First-principles data

Within r²SCAN, a neutral Mn-on-Co antisite defect in Mn₄Co₃ in R3̄, #148 (supercell of 28 atoms) is found to have an average outward displacement of the defect's nearest neighbors of 0.079 angstrom and a displacement d_max of the most displaced host atom of 0.106 angstrom.
A neutral Mn-on-Cu antisite defect in GdMn₄Cu₃O₁₂ in Im3̄, #204 (supercell of 40 atoms) was studied in GGA-PBEsol, where its average outward displacement of the defect's nearest neighbors equals -0.022 angstrom and its displacement d_max of the most displaced host atom equals 0.038 angstrom.
Within r²SCAN, a neutral Cu vacancy defect in stannite-type Cu₂ZnSiSe₄ (supercell of 32 atoms) is found to have an average outward displacement of the defect's nearest neighbors of -0.106 angstrom and a displacement d_max of the most displaced host atom of 0.118 angstrom.
A neutral Ir-on-Cr antisite defect in CrIr₂Rh in P4/mmm, #123 (supercell of 32 atoms) was studied in r²SCAN, where its average outward displacement of the defect's nearest neighbors equals 0.002 angstrom and its displacement d_max of the most displaced host atom equals 0.021 angstrom.
A neutral Ti vacancy in Ti2Mo2C3 in R-3m (28-atom cell) was studied in r²SCAN, where its average outward displacement of the defect's nearest neighbors equals 0.066 angstrom and its displacement d_max of the most displaced host atom equals 0.096 angstrom.
A neutral Au vacancy in Nb7Au in P4/mmm (32-atom cell) was studied in r²SCAN, where its average outward displacement of the defect's nearest neighbors equals -0.041 angstrom and its displacement d_max of the most displaced host atom equals 0.096 angstrom.
A neutral Ir-on-Sc antisite defect in Sc₂IrBiO₈ in Cmmm, #65 (supercell of 24 atoms) was studied in r²SCAN (remark: not the ground state), where its average outward displacement of the defect's nearest neighbors equals -0.075 angstrom and its displacement d_max of the most displaced host atom equals 0.110 angstrom.
A neutral Zn vacancy defect in BaZnO₂ in Cmcm, #63 (supercell of 32 atoms) was studied in r²SCAN, where its average outward displacement of the defect's nearest neighbors equals 0.244 angstrom and its displacement d_max of the most displaced host atom equals 0.399 angstrom.
Within r²SCAN, a neutral In vacancy defect (site 4 of 6) in In₆P₃AsSb₂ in Pm, #6 (supercell of 24 atoms) is found to have an average outward displacement of the defect's nearest neighbors of -0.264 angstrom and a displacement d_max of the most displaced host atom of 0.707 angstrom.
Within r²SCAN, a neutral Nb vacancy defect (next to 4 Mo and 4 Nb) in Nb₃Mo in P4/mmm, #123 (supercell of 32 atoms) is found to have an average outward displacement of the defect's nearest neighbors of -0.091 angstrom and a displacement d_max of the most displaced host atom of 0.153 angstrom.
Within r²SCAN, a neutral Zn vacancy defect in MgZrRhZn in F4̄3m, #216 (supercell of 32 atoms) is found to have an average outward displacement of the defect's nearest neighbors of -0.088 angstrom and a displacement d_max of the most displaced host atom of 0.219 angstrom.
A neutral Sc-on-Al antisite defect (site 3 of 4) in ScAl₂N₃ in P3m1, #156 (supercell of 48 atoms) was studied in r²SCAN, where its average outward displacement of the defect's nearest neighbors equals 0.129 angstrom and its displacement d_max of the most displaced host atom equals 0.137 angstrom.
A neutral vanadium-on-Cr antisite defect in V₅Cr in Cmmm, #65 (supercell of 24 atoms) was studied in r²SCAN, where its average outward displacement of the defect's nearest neighbors equals 0.037 angstrom and its displacement d_max of the most displaced host atom equals 0.038 angstrom.
Within r²SCAN, a neutral Ga-on-In antisite in In2GaAlSb4 in P-4m2 (32-atom cell) is found to have an average outward displacement of the defect's nearest neighbors of -0.126 angstrom and a displacement d_max of the most displaced host atom of 0.131 angstrom.
Within r²SCAN, a neutral Mn-on-Au antisite defect in MnAu₂Ga in Fm3̄m, #225 (supercell of 32 atoms) is found to have an average outward displacement of the defect's nearest neighbors of 0.080 angstrom and a displacement d_max of the most displaced host atom of 0.200 angstrom.
A neutral K vacancy defect in RbKLi₂Se₂ in P4mm, #99 (supercell of 48 atoms) was studied in r²SCAN, where its average outward displacement of the defect's nearest neighbors equals -0.054 angstrom and its displacement d_max of the most displaced host atom equals 0.214 angstrom.